First-principles data

Calculations on a surface Co atom (bonded to 9 Co, and to 2 F of the adsorbate; 0.2 Å above the adsorbate-free surface's top heavy atom; one of 2 alike) beside the adsorbed product of the step MoF6 → MoF5* + F* on bare Co(0001) (coverage 1.19 per nm²) with r2SCAN ΔSCF on r2SCAN+rVV10 geometries (remark: its lab check passed, but had no case like this; its calibration, in a metal, may not carry over; the product may have lower forms; about the mean of a spin-split line) yield a binding energy of the Co 2p3/2 photoemission line (zero at the Fermi level, calibrated using one measured line) of 778.33 eV.